rhombohedral SrBa2As (space group R3m) by r²SCAN+rVV10 => bulk resistivity times mean free path along the axis where the product is largest 193 ×10⁻¹⁶ Ω m², degree of spin polarization of the current 64 %
rhombohedral AcBaSbTe (space group R3m) by r²SCAN+rVV10 shifted to the HSE06 gap => calculated offset of the absorption onset above the band gap 0.32 eV, lowest photon energy with direct absorption coefficient α_dir ≥ 10 μm⁻¹ 1.69 eV, coefficient of direct absorption for 589 nm light 16 per μm, limiting efficiency of a 0.5-micrometre-thick solar cell based on the direct absorption spectrum 23.2 %
monoclinic Ti13Mg5O30 (space group Cm) by r²SCAN+U => magnetic moment per atom 0.0 μ_B/atom
triclinic P5N5Br10 (space group P-1) by r²SCAN+rVV10 => mean net atomic charge of P from Bader analysis 2.76 e, mean net atomic charge of N from Bader analysis -2.12 e, mean net atomic charge of Br from Bader analysis -0.32 e